bare copper(111) versus amorphous SiO2, OH coverage 4.1 nm⁻², initial uptake of isopropoxodimethylaluminium with no inhibitor, precursor at 10 Pa / transition-state theory on optB88-vdW//r2SCAN+rVV10 (no better than guessing on published processes) (remark: r2SCAN+rVV10 missed its lab check on sticking probabilities; first steps on ideal surfaces, not a film's selectivity; one patch of a glass that a learned potential made; the limits are for a further step that takes 1 s or no time; the reference surface relaxed to a lower form; the slab has a lower form; this approach missed its lab check on selectivity; uptake on Cu(111) may be too high; uptake on SiO2 may be too high) / log10 uptake-rate ratio, Cu(111) over SiO2, at 350 °C (lower bound) -1.3 / log10(uptake rate on Cu(111) / uptake rate on SiO2) at 350 °C, upper limit -0.2